crystal & case & method & remark & desorption energy of the etch product [eV] \\
\hline
adsorbate-free amorphous Al₂O₃ & reaction AlCl3(NH3)* + 3 H* (on O) → Al vacancy holding 3 H + AlCl3(NH3)(g) at a top Al atom (originally bonded to 3 O), 1.11 nm² supercell & RPBE//r²SCAN+rVV10 & not checked against measurements; a state may be metastable; one patch of a glass that a learned potential made & 1.24 \\
(10-14) surface of MgCl₂ & reaction Mg(CF3COO)2* → Mg vacancy + Mg(CF3COO)2(g) at a top Mg atom (originally bonded to 5 Cl), 1.56 nm² supercell & RPBE//r²SCAN+rVV10 & not checked against measurements & 0.92 \\